r2SCAN on HSE06 geometries gives Sr on Hf's site next to W on Hf's site in HfZrO4 (Pc) (polar orthorhombic phase, Hf and Zr in alternate (001) planes, charge -2, spin 1, about C1 symmetry, nucleus: Hf with 7 O at 2.04 to 2.24 Å, 3.47 Å from the atom with the most spin) (remark: hardly checked against measurements for such a metal; the isotropic part lacks core polarization) an isotropic ¹⁷⁷Hf hyperfine coupling a of 7.17 MHz and an axial ¹⁷⁷Hf hyperfine coupling b (A∥ = a + 2b) of 0.28 MHz.
rev-vdW-DF2 predicts that H absorbed interstitially just under the (100) surface of Cu (least strongly bound atom of the H adlayer (15.4 nm⁻², 9 per cell), lowest-energy site at a depth of up to 2.15 Å, other adatoms remaining on the surface) (remark: this method missed its lab check on pure metals; a host atom moved far off its site; metastable, as a structure with another adatom moved lies lower) has an energy relative to H on the surface of -0.09 eV.
rev-vdW-DF2 gives Sn_2 on bare Ge(100)-p(2×2) featuring buckled surface dimers, no passivation (most favorable adsorption geometry found, cluster unreacted with the surface) (remark: the same calculation in r2SCAN+rVV10 missed its lab check) a binding energy per atom against isolated adatoms (positive if bound) of 0.26 eV and an energy to detach one atom as an isolated adatom of 0.53 eV.
rev-vdW-DF2 predicts that the band of the Ru-Ti stretch of Ti bonded to three Cl and Ru (mixed with the Ti-Cl stretch of Cl bonded to two Ru and Ti; one mode per cell) at the reacting site after the step TiCl4 → TiCl3* + Cl* on uncovered (0001) face of ruthenium (simulation cell of 1.0 nm²) (remark: the product may have lower forms) has a mean length of the stretching bonds of 2.203 Å.
r2SCAN+rVV10 gives the etch step (*Ge)2(*SiH)Ge• + CHF3(g) → (*Ge)2(*SiH)GeF + CHF2(g) (the dangling bond taking F from CHF3) on hydrogen-passivated Si0.5Ge0.5(100)-2×1 surface with a single H bonded to every dimer atom (in-plane cell area of 1.22 nm²) (remark: its k-points omit Γ, so the gap may be too wide; one random arrangement of the alloy) a highest occupied level of the slab (before the step, relative to vacuum) of -4.99 eV, a lowest unoccupied level of the slab (before the step, relative to vacuum) of -4.10 eV and a highest occupied level of the slab (after the step, with any gaseous product gone, relative to vacuum) of -5.38 eV.
LAK on r2SCAN geometries gives a Ga atom (bonded to 5 O; 3.46 Å from the defect) at an O vacancy (charge +2; the missing O was bonded to 3 Ga; nearest metals Ga at 1.4 Å, Ga at 2.2 Å, Ga at 2.4 Å, Ga at 3.4 Å and Ga at 3.5 Å) in non-crystalline In-Ga oxide of metal composition In:Ga = 1:5 (remark: such values missed their lab check; a learned potential made the glass; the structure isn't a minimum in HSE06; includes a lasting rearrangement of the glass) a quadrupole coupling C_Q of ⁷¹Ga of 21.3 MHz.
r2SCAN+rVV10 gives the ligand transfer F* + SiCl4 → Cl* + SiFCl3, which hands Cl to the added Zr atom (originally bonded to 6 F; already with 2 Cl in place of as many F) on β-ZrF4(100) plus one ZrF4 formula unit (cell area 1.54 nm²) a Bader charge of the reacting F atom at the transition state of -0.85 e, a Bader charge of the reacting Zr atom at the transition state of 2.63 e, a Bader charge of the reacting Si atom at the transition state of 3.05 e and a Bader charge of the reacting Cl atom at the transition state of -0.70 e.
harmonic transition-state theory on optB88-vdW//rev-vdW-DF2 gives the reaction Ni(tmeda)Cl2* + H* → Ni(tmeda)Cl* + HCl* on Al/Ni-terminated NiAl(110) precovered with 11.0 H per nm² (1.64 nm² cell, tmeda: tetramethylethylenediamine) (remark: the same calculation in rev-vdW-DF2 missed its lab check on clean surfaces' barriers; may be too fast, as any rise to the separated fragments isn't counted) a log10 of the forward rate constant in s⁻¹ (200 °C, per site at unit coverages) of -0.5, a log10 of the forward rate constant in s⁻¹ (300 °C, per site at unit coverages) of 1.9 and a log10 of the forward rate constant in s⁻¹ (400 °C, per site at unit coverages) of 3.6.
r2SCAN on r2SCAN+rVV10 geometries gives a Ru atom (in a molecule with no bond to the surface; bonded to 10 C) of intact adsorbed Ru(EtCp)2 on hydroxylated α-Al2O3(0001) slab carrying 15.3 bridging OH groups per square nanometer of surface (adsorbed at a surface density of 0.73 × 10¹⁴ per cm²) a Bader charge of Ru (ground state) of 0.55 e, a Bader charge of Ru (with the core hole, counting its charge) of 0.35 e and an adsorbate's gain of Bader electrons with the core hole (which overstates the charge transfer) of 0.07.
LAK on r2SCAN geometries predicts that an O atom (bonded to 1 In and 2 Ga; 2.58 Å from the defect) at an O vacancy (charge +2; the missing O was bonded to 3 In and 1 Ga; nearest metals In at 2.3 Å, In at 2.4 Å, Ga at 2.4 Å, In at 2.5 Å and Ga at 3.7 Å) in amorphous In-Ga-Zn oxide (In:Ga:Zn = 3:2:1) (remark: such values missed their lab check; a learned potential made the glass) has a quadrupole coupling C_Q of ¹⁷O of 4.36 MHz.
ωB97X-D3(BJ) predicts that the protolytic elimination of CH4 from Si(CH3)3(NH2) + NH3 to form Si(CH3)2(NH2)2 in the gas phase has a Si-C distance (reacting bond in the first reactant) of 1.88 Å, a Si-C Mayer bond order (reacting bond in the first reactant) of 1.11, a Hirshfeld charge on the Si in the first reactant of 0.41 e, a H-N distance (reacting bond in the second reactant) of 1.01 Å and a H-N Mayer bond order (reacting bond in the second reactant) of 1.00.
HSE06 ΔSCF on r2SCAN+rVV10 geometries gives a surface O atom (bonded to 2 H and Ga; donating an H bond to Cl; 0.2 Å below the adsorbate-free surface's top heavy atom) beside reacted HCl (split into Cl (on Ga) and H (on O)) on hydroxylated (010) surface of β-Ga2O3 with OH densities of 5.8 nm⁻² (terminal) and 5.8 nm⁻² (bridging) (adsorbed at a surface density of 0.73 × 10¹⁴ per cm²) (remark: its lab check passed, but had no case like this; other products may be lower) a core-level O 1s binding energy (from the vacuum level of the adsorbate-free surface, calibrated to one measured line) of 539.49 eV and a core-level O 1s binding-energy shift (relative to the substrate's own line) of 3.73 eV.
TASK gives near-interface N_O plus H in an a-SiO2/a-InGaZnO4 stack (at a depth of 1.3 Å in amorphous SiO2 from interface 1) (remark: one site in one model; shallow levels aren't counted) a stable charge across the gap of amorphous InGaZnO4 of 0.00 e.
TASK on r2SCAN geometries predicts that SiC (polytype 3C, space group F-43m, dopant Se, C-site dopant occupancy 3.12%, concentration 1.5×10²¹ cm⁻³) (periodically doped with neutral impurities, r2SCAN cell parameters from before doping, excluding SOC) (remark: not checked against measurements) has a dopant scattering potential for electrons (rms matrix element times cell volume, between states 1.44 Å⁻¹ apart and 0.00 eV from the band edge) of 170 eV Å³.
r2SCAN+rVV10//rev-vdW-DF2 gives Rh(CH2CHCH2)(CO)* dissociating into Rh(CH2CHCH2)* and CO* on Si-terminated RhSi (MnP type) (011) (indexed with b < a < c) precovered with 15.2 Si per square nanometre (A = 1.58 nm²) (remark: the same calculation in rev-vdW-DF2 missed its lab check on clean surfaces' barriers; the surface itself rearranges; the clean surface's value is doubtful) an energy of the transition state less that on the clean surface, both relative to the gas of -0.80 eV.
DFT (PBEsol) predicts that Ag at the Rh(111)/TaN(0001) coincidence interface with Ta-terminated WC-type TaN (1 solute per 1.00 nm², 16:13 surface unit cell match, twist angle 13.9°, TaN strain 1.5% and 1.5%) (remark: the same calculation in r2SCAN missed its lab check; an idealized interface, with no sites tried inside the TaN; the conductor would break within itself first) has a Rice-Wang change in the work of separation per solute atom (negative if embrittling) (solute on the Rh fracture surface) of -0.79 eV.
r2SCAN on HSE06 geometries predicts that a defect pair of Mg replacing B and a N-on-B antisite in h-boron nitride (at the measured lattice, charge +2, spin 1/2, about C1 symmetry, nucleus: N with 3 B at 1.43 to 1.45 Å, 2.4 Å from the atom with the most spin) (remark: in a test radical the isotropic part was over 25% off the all-electron value) has an isotropic ¹⁴N hyperfine coupling a of 8.05 MHz and an axial ¹⁴N hyperfine coupling b (A∥ = a + 2b) of 2.85 MHz.
PBEsol on r2SCAN geometries predicts that Re diffusion via vacancies in RuTi (Pm-3m) (occupying the Ru lattice site, associated with a missing Ru atom) (remark: the same calculation in r2SCAN missed its lab check) has an activation energy of diffusion at a fixed vacancy concentration of 4.45 eV.
PBEsol (partly with r2SCAN force constants) + T-matrix predicts that Cr on Sn's site in rutile SnO2 (P42/mnm) (neutral, 2 unpaired electrons) (remark: not checked against measurements; leaves out scattering by the defect's spin or reorientation; sensitive to a small gap between the defect's levels) has a lowest resonant phonon-scattering frequency (sharp or broad, from the scattering phase shifts) of 3.9 THz.
TASK gives C on Si's site with added H near the interface of SiO2 on the polar faces of 4H-SiC (6.4 Å into the 4H-SiC from interface 2, the C face, (000-1), of 4H-SiC against SiO2) (remark: one site in one model; the passivant doesn't stay bonded at the defect; the same calculation in HSE06 missed its lab check) a transition level above valence band of 4H-SiC (+1/0) of 1.28 eV and a transition level above valence band of 4H-SiC (0/-1) of 2.41 eV.
r2SCAN meta-GGA predicts that a defect pair of a vacant Sc site and the H interstitial in bixbyite scandium(III) oxide (Sc site (6 × O, 2.08–2.16 Å), q = 0) (remark: such values missed their lab check, which had only other elements) has an initial-state Sc 2p binding-energy shift from the perfect crystal (one atom 3.0 Å from the defect's centre) of -0.17 eV, an initial-state Sc 2p binding-energy shift from the perfect crystal (one atom 3.2 Å from the defect's centre, the lower in value of 2 sorts there) of -0.03 eV, an initial-state Sc 2p binding-energy shift from the perfect crystal (one atom 3.2 Å from the defect's centre, the higher in value of 2 sorts there) of 0.07 eV, an initial-state Sc 2p binding-energy shift from the perfect crystal (one atom 3.4 Å from the defect's centre) of -0.10 eV, an initial-state Sc 2p binding-energy shift from the perfect crystal (one atom 3.5 Å from the defect's centre, the lower in value of 2 sorts there) of -0.47 eV and an initial-state Sc 2p binding-energy shift from the perfect crystal (one atom 3.5 Å from the defect's centre, the higher in value of 2 sorts there) of -0.29 eV.
RPBE//rev-vdW-DF2 gives CH3OH adsorbed on Ir(211) precovered with 1.6 acac per nm² (1.82 nm² cell, acac: acetylacetonate) (remark: the same calculation in rev-vdW-DF2 missed its lab check on clean surfaces; the layer has a lower arrangement that the search missed; the search may have missed a lower arrangement of the layer; the clean surface's cell may differ in width) a change in adsorption energy from the clean surface (positive if weaker) of 0.03 eV.
RPBE//rev-vdW-DF2 predicts that the reaction Cu(Me-amd)* + H* → Cu* + HMe-amd* on Al/Cu-terminated η2-CuAl(001) (axes b < c < a) (HMe-amd: N,N'-dimethylacetamidine, Me-amd: N,N'-dimethylacetamidinate) (remark: the saddle is only one stage's, and another may be higher; DFT didn't follow the whole path) has an activation barrier from the separately adsorbed reactants of 1.42 eV.
a mean-field microkinetic model on RPBE//rev-vdW-DF2 (worse than guessing on published processes) gives thermal ALD of molybdenum films on Mo(110) from Mo(C6H6)2, with N2H4 as the second reactant (doses: 10 Pa for 2 s then 100 Pa for 10 s, with 5 s purges) (remark: this model missed its lab check; the model has no sink for the precursor's carbon, so any that stays limits growth; saturation is unsure, as dense layers rebuild the surface; unlimited, CVD-like growth from an endless supply of gas, with solid MoN favoured; not yet steady) a net Mo growth per cycle (100 °C) of 3.1 atoms/nm².
optB88-vdW//rev-vdW-DF2 predicts that Al(C2H5)3 adsorbed on Cl-precovered (10.0 nm⁻²) Al-terminated Al3Ti(110) (A = 1.4 nm²) (remark: the same calculation in rev-vdW-DF2 missed its lab check on clean surfaces; the surface itself rearranges; the layer has a lower arrangement that the search missed; may include a further rebuilding of the surface) has an adsorption energy (negative if bound) of -1.04 eV.
When CdS (P63mc) is measured, the defect level below the conduction band is 32.1 meV (for I, donor). HSE06 + a hydrogenic model with r2SCAN's band mass predicts that I replacing S in greenockite (cadmium(II) sulfide) (remark: this method missed its lab check) has a transition level above valence band (+1/0) of 2.20 eV and a transition level below conduction band (+1/0) of 0.03 eV.
r2SCAN meta-GGA predicts that Ti on Ru's site in amorphous Ru50Ti50 (mean over sites) (remark: not checked against measurements; a learned potential made the glass; only 2 sites gave a value; sites were chosen for an easy hop of the host's atom) has a binding energy to a neighbouring Ru vacancy (positive if they attract) of -0.43 eV and a barrier to hop into a neighbouring Ru vacancy of 0.56 eV.
DD-PBE0 on HSE06 geometries predicts that a defect pair of a substitutional Mg impurity and a C vacancy in cubic diamond (carbon) (Q = -2, S = 1, symmetry ≈ D3d) has a net spin on all the C atoms of 1.95 electrons and a net spin on all the Mg atoms of 0.05 electrons.
optB88-vdW//rev-vdW-DF2 predicts that the SiH2CH3 adsorbate on a CoSi(100) slab with Co/Si termination and 1.9 preadsorbed C5H5 per nm² (A = 1.56 nm²) (remark: the same calculation in rev-vdW-DF2 missed its lab check on clean surfaces; the clean surface's cell may differ in width) has a change in adsorption energy from the clean surface (positive if weaker) of -0.09 eV.
DFT (PBEsol) predicts that Zr-segregated Mo(110)/3C-SiC(111) coincidence interface, Si-terminated (1 solute per 0.84 nm², 6:5 surface unit cell match, twist angle 19.5°, SiC strain 2.3% and 0.2%) (remark: the same calculation in r2SCAN missed its lab check; an idealized interface, with no sites tried inside the SiC) has a Rice-Wang change in the work of separation per solute atom (negative if embrittling) (solute on the Mo fracture surface) of -0.24 eV.
r2SCAN meta-GGA predicts that an O atom (bonded to 3 Ga; 1.92 Å from the defect) at interstitial H (charge -1; as a hydroxyl; nearest metals Ga at 2.5 Å, Ga at 2.5 Å, Ga at 2.5 Å, Zn at 2.6 Å and Ga at 3.2 Å) in non-crystalline Ga-Zn oxide of metal composition Ga:Zn = 5:1 (remark: such values missed their lab check; a learned potential made the glass; metals trap two of the electrons) has a quadrupole coupling C_Q of ¹⁷O of 3.67 MHz and a field-gradient asymmetry η of 0.73.
PBE0-D4//rev-vdW-DF2 predicts that solid Fe(C9H15O2)3 (C9H15O2 has SMILES CCCCC(C(C)=O)=C(C)[O-]) (molecular crystal, space group P-1, Z = 2 in the primitive cell, hypothetical structure based on the Co analogue) (remark: the same calculation in rev-vdW-DF2 missed its lab check on differences between like compounds) has a static sublimation energy (no vibrations) of 166.2 kJ/mol, a sublimation enthalpy at 298 K (estimated as the static energy minus 2RT) of 161.3 kJ/mol and a D4 dispersion part of the static sublimation energy of 174.8 kJ/mol.